Calculated properties

formula  case  method  remark  result
H_i in a-In-Ga-Zn-O (In:Ga:Zn = 1:3:2)  E_F = E_CBM, μ = ½E(H2)  DFT-HSE06  a learned potential made the glass; not checked against measurements  root-mean-square deviation of the formation energy from its site average, charge +1 0.22 eV; intersite standard deviation of the energy of formation at charge -1 (hydride centres only at charge -1) 0.21 eV
interstitial Cl in amorphous InGaZnO4 of low density (5.24 g/cm³)  Fermi level at the conduction band minimum, against ½Cl2  HSE06 (relaxed in HSE06)  a learned potential made the glass; not checked against measurements  root-mean-square deviation of the formation energy from its site average, charge -1 0.30 eV